Calculated properties

one Sc atom on free-standing monolayer 1H-WSe2 with a vacancy of one W and three of its Se neighbours (cut from the upper face), at the transition state for passing through by r2SCAN+rVV10 => energy cost of deforming the sheet 1.60 eV